DFT results

Compound	Symmetry	Case	Functional	Result	experiment
CaZn3O4	R3m	-	r2SCAN	density 4.771 g/cc; average nearest-neighbor distance 1.988 Å; lattice constant a 3.324 Å; lattice parameter c 32.77 Å; average Ca-site bond length (4 nearest neighbors) 2.167 Å	-
HgZn5S6	P3m1	-	PBE	density 4.701 g/cc; average nearest-neighbor distance 2.370 Å; lattice constant a 3.899 Å; lattice parameter c 19.32 Å; average Hg-site bond length (4 nearest neighbors) 2.542 Å	-
GeFe2O4	Fd-3m	-1.2% biaxial strain in the (110) plane	PBEsol	density 5.736 g/cc; average nearest-neighbor distance 1.866 Å; minimum first-shell distance around Ge 1.781 Å; first-shell Ge bond distance (max.) 1.782 Å; (110) out-of-plane strain 1.489 %	unstrained GeFe2O4 (spinel, Fd-3m): density 5.51 g/cm³ (X-ray density, natural brunogeierite)
Hf3NbSi8	C222	-	r2SCAN	density 7.581 g/cc; average nearest-neighbor distance 2.595 Å; lattice constant a 8.518 Å; unit-cell edge length b 8.796 Å; lattice parameter c 4.988 Å; average Nb-site bond length (10 nearest neighbors) 2.760 Å	-